First-principles data

Q: What does DFT (PBEsol) give for the (100) facet of rutile HfO2 (thickness t = 12.1 Å)?
A: The ionization energy is 7.76 eV.